First-principles data

Formula; System; Theory; Remark; Result
Hf₀.₅Zr₀.₅O₂ (orthorhombic, (100) orientation) on SiO₂ (amorphous); "Hf atom (bonded to 2 F at 1.92 to 2.14 Å and 4 O at 1.95 to 2.25 Å; bonded to the added F; 0.9 Å into the orthorhombic Hf0.5Zr0.5O2 from the interface) at an O vacancy with added 2 F (charge 0; at the interface) in a stack"; HSE06 ΔSCF; "atoms' shifts narrowly missed their lab check; one small model of the interface; the alloy is an ordered stand-in; the frozen core made Hf's shifts 21% too large in test molecules"; Hf 4f CLS referenced to the mean line inside the orthorhombic Hf₀.₅Zr₀.₅O₂ without the defect -0.15 eV
HfO₂/nitrided SiO₂ bilayer on a (001)-oriented silicon substrate; "Hf atom (bonded to 5 O at 2.09 to 2.49 Å and 2 N at 2.18 to 2.19 Å; 0.1 Å into the amorphous SiO2 from the SiO2/HfO2 interface nearest the channel's upper face) in a stack"; PBEsol ΔSCF on HSE06 geometries; "atoms' shifts narrowly missed their lab check; one small model of the interface; a final state kept from drawing electrons into an empty level; the frozen core made Hf's shifts 21% too large in test molecules; includes this model's interface dipole"; "Hf 4f binding energy shift relative to the average inside the amorphous HfO₂ 0.39 eV; initial-state component of the hafnium 4f chemical shift from the mean peak position inside the amorphous HfO₂ 0.34 eV; final-state contribution to the Hf 4f core-level shift relative to the mean line inside the amorphous HfO₂ 0.05 eV"
amorphous In₃GaZn₂O₈ with an amorphous HfO₂ overlayer; "Hf atom (bonded to 6 O at 1.95 to 2.42 Å; 2.2 Å from the defect's centre; 5.0 Å into the amorphous HfO2 from the other interface) at an O vacancy (charge +2; 5.5 Å into the amorphous HfO2 from the interface) in a stack"; HSE06 ΔSCF; "atoms' shifts narrowly missed their lab check; one small model of the interface; includes a wider rearrangement of the stack; atoms move off their sites; the frozen core made Hf's shifts 21% too large in test molecules"; change in the same atom's Hf 4f binding energy on introducing the defect 0.69 eV